DFT results

formula  space group  case  functional  remark  top zone-centre optical mode [1/cm]
tetragonal LaRhAl4Si2  No. 123  -  DFT (PBEsol)  without LO-TO splitting  463
trigonal ordered AlP0.5Sb0.5  No. 156  +1% biaxial strain in the (0001) plane  PET-OMAD-S (machine-learned potential)  without LO-TO splitting  398
tetragonal BaNa2Y  No. 123  -  DFT (PBEsol)  without LO-TO splitting  147
cubic Nb3Au  No. 223  -  HSE06 hybrid DFT  without LO-TO splitting  161